Compound	Symmetry	Case	Functional	Result	measured
CsIF6 (cesium hexafluoroiodate(V))	R-3m, No. 166	-	HSE06	calculated smallest direct gap 5.318 eV; hole mass (harmonic mean over directions) 5.985 m_e; shear modulus (Hill average) 2.10 GPa; Young's modulus (Hill average) 5.77 GPa; elastic constant C11 12.09 GPa; elastic constant C12 5.85 GPa	-
Pb2Hg3Te5	I-4m2, No. 119	-	optB86b-vdW+U	calculated smallest direct gap 0.535 eV	-
wurtzite gallium nitride	P63mc, No. 186	-	TASK	calculated smallest direct gap 3.136 eV	band gap 3.5 eV (wurtzite, 300 K)
PbSn2Te3	P-3m1, No. 164	-	B3PW91	calculated smallest direct gap 0.835 eV	-
α-cadmium sulfate	-	P = 4 GPa	HSE06	calculated smallest direct gap 5.846 eV	-
InAl4PAs4	R3m, No. 160	ε = +1.5% along [0001], all other strain components zero	HSE06	calculated smallest direct gap 1.739 eV	-
SrH2PbO2BrCl	Cm, No. 8	-	r2SCANh	calculated smallest direct gap 4.463 eV	-
GaAlSe3	R3c	on the lattice of GaAlS3	HSE06	calculated smallest direct gap 2.240 eV	-